First-principles data

Compound & Space group & System & Method & Remark & Result \\
\hline
wurtzite gallium(III) nitride & No. 186 & Sn_Ga-V_Ga pair, spin state with total moment 2 μB for defect charge 0 and 1 μB for defect charge -1 & DD-r2SCAN & such barriers missed their lab check, and real ones can be far lower & Marcus barrier height for electron trapping at the defect with charge 0 0.59 eV; nonradiative hole capture barrier in the Marcus approximation, charge state -1 before capture 0.55 eV \\
the reaction MoF* → Mo* + F* on Si-terminated Mo3Si(110) & - & - & RPBE//rev-vdW-DF2 & the saddle has no imaginary mode on a rigid slab; an earlier saddle may be higher & forward barrier Ea,fwd, referenced to the adsorbed reactant 1.10 eV \\